Relaxed structures from a DFT study of Cl on C's site next to P on C's site in SiC (P63mc); 4H polytype, on the hexagonal site of C and the quasi-cubic site of C

They can include metastable forms, forms that only their symmetry keeps from distorting, and reference structures, such as a clean host or a free molecule. Many lattices were held, and may come from another functional. Learned potentials proposed many of the starting structures, and made any amorphous part.

A supercell with the defect (78 C, 1 Cl, 1 P and 80 Si atoms, charge -1, net moment 1 μB), relaxed in HSE06:
160
Lattice="-6.1558 10.6622 0 7.6948 -2.6655 -10.0772 -12.3116 -5.3311 0" pbc="T T T"
Si 1.555 -2.649 -10.066
Si 4.612 -2.64 -10.069
Si 0.025 -0.021 -10.075
Si 1.581 2.657 -10.072
Si 0.013 5.34 -10.067
Si -0.014 -5.311 -10.05
Si -6.201 0.019 -10.017
Si -3.061 -0.023 -10.045
Si -1.313 2.546 -9.982
Si -7.702 2.615 -10.017
Si -3.07 5.824 -9.895
Si -5.215 2.317 -9.82
C -6.152 -5.323 -8.2
C -3.068 -5.324 -8.209
C -7.71 -2.669 -8.213
C -4.602 -2.66 -8.21
C -1.519 -2.654 -8.213
C 1.53 -2.651 -8.177
C 4.633 -2.653 -8.185
C -9.24 -0.004 -8.187
C -3.067 -0.002 -8.174
C 0.009 0.002 -8.185
C 3.072 0 -8.204
C -10.785 2.652 -8.213
C -1.507 2.657 -8.158
C 1.55 2.662 -8.183
C -6.152 5.338 -8.176
C 0.002 5.33 -8.182
C -6.174 -0.055 -8.145
C -7.75 2.675 -8.145
C -4.592 2.673 -8.118
C -3.066 5.337 -8.127
Si -4.599 -6.236 -7.607
Si -6.157 -3.525 -7.606
Si -3.057 -3.543 -7.599
Si 0 -3.545 -7.555
Si -1.529 -0.892 -7.555
Si 1.539 -0.887 -7.553
Si 4.609 -0.889 -7.585
Si -6.189 1.756 -7.615
Si 3.084 1.771 -7.567
Si 1.542 4.44 -7.552
Si -3.073 7.139 -7.564
Si -0.002 7.117 -7.561
Si -7.705 -0.909 -7.549
Si -4.623 -0.894 -7.55
Si -9.256 1.777 -7.549
Si -3.075 1.776 -7.546
Si 0.03 1.765 -7.534
Si -7.702 4.44 -7.55
Si -4.614 4.438 -7.547
Si -1.529 4.444 -7.543
C -7.714 -6.222 -5.709
C -9.238 -3.555 -5.667
C -6.178 -3.509 -5.732
C -3.024 -3.523 -5.731
C -10.777 -0.891 -5.657
C -7.709 -0.892 -5.658
C -4.616 -0.882 -5.676
C -1.533 -0.882 -5.662
C 1.537 -0.884 -5.66
C -12.316 1.774 -5.663
C -9.244 1.769 -5.656
C -6.173 1.768 -5.673
C -3.074 1.778 -5.659
C -10.749 4.402 -5.733
C -7.692 4.443 -5.674
C -4.619 4.446 -5.66
C -1.537 4.441 -5.657
C -6.148 7.111 -5.664
C -3.078 7.117 -5.659
C 0.004 1.776 -5.649
Si -6.117 -5.306 -5.255
Si -7.702 -2.659 -5.058
Si -4.596 -2.697 -5.076
Si -1.526 -2.66 -5.057
Si -6.155 0.002 -5.055
Si -10.772 2.658 -5.055
Si -7.693 2.669 -5.054
Si -4.634 2.66 -5.06
Si -9.257 5.368 -5.077
Si -10.771 -2.665 -5.033
Si -12.313 0 -5.035
Si -9.234 0.001 -5.037
Si -3.082 -0.002 -5.045
Si -0.003 0 -5.034
Si 3.077 0.004 -5.049
Si -1.542 2.666 -5.036
Si -6.161 5.33 -5.047
Si -3.082 5.335 -5.046
Si -4.614 7.998 -5.044
Si -1.539 8 -5.05
Si -10.556 6.346 -3.267
C -9.297 -5.334 -3.153
C -7.717 -2.623 -3.161
C -4.588 -2.514 -3.168
C -9.228 0.003 -3.151
C -6.159 0.006 -3.157
C -3.067 0.029 -3.156
C -13.879 2.616 -3.153
C -10.742 2.628 -3.154
C -7.689 2.663 -3.153
C -4.619 2.663 -3.165
C -1.536 2.675 -3.151
C -9.089 5.281 -3.166
C -6.123 5.33 -3.154
C -3.081 5.314 -3.157
C -7.693 7.994 -3.155
C -4.622 7.995 -3.16
C -10.775 -2.666 -3.145
C -12.307 0.001 -3.146
C -0.024 -0.001 -3.149
P -12.371 5.3 -3.104
Si -10.82 -4.446 -2.506
Si -12.312 -1.773 -2.519
Si -6.153 -1.755 -2.52
Si -9.245 -1.747 -2.519
Si -3.054 -1.729 -2.524
Si -13.87 0.852 -2.511
Si -10.749 0.865 -2.518
Si -7.683 0.895 -2.527
Si -4.619 0.894 -2.533
Si -1.544 0.905 -2.52
Si -15.405 3.545 -2.512
Si -9.208 3.547 -2.517
Si -3.085 3.545 -2.529
Si -6.15 3.554 -2.531
Si -7.638 6.214 -2.522
Si -4.603 6.218 -2.529
Si -6.156 8.882 -2.523
Si -7.929 -4.312 -2.423
Si -12.312 3.289 -2.42
C -10.79 -4.45 -0.619
C -12.308 -1.77 -0.63
C -9.234 -1.767 -0.628
C -6.196 -1.758 -0.633
C -13.858 0.881 -0.621
C -10.757 0.886 -0.627
C -7.684 0.895 -0.633
C -4.617 0.907 -0.64
C -1.54 0.904 -0.629
C -12.299 3.444 -0.591
C -15.43 3.531 -0.641
C -9.218 3.535 -0.612
C -6.15 3.557 -0.63
C -3.078 3.552 -0.634
Cl -10.737 6.236 -0.595
C -7.649 6.224 -0.615
C -4.606 6.217 -0.634
C -13.942 6.277 -0.594
C -9.178 8.917 -0.636
C -6.159 8.881 -0.63
Si -10.773 -2.672 -0.013
Si -12.312 0.006 -0.013
Si -9.221 0.004 -0.009
Si -0.011 -0.002 -0.013
Si -4.613 2.67 -0.015
Si -1.535 2.673 -0.013
Si -3.076 5.327 -0.014
Si -4.629 7.989 -0.005
